Simulation summary

Task: estimate the DFT (r2SCAN) result for a (107)-oriented surface of La3Pd4Sb4 in Immm, No. 71.
Answer: workfunction 3.84 eV

Q: What does DFT (r2SCAN) give for CrSnF7 in Imma?
A: The net magnetic moment μ is 0.00 Bohr magnetons per atom.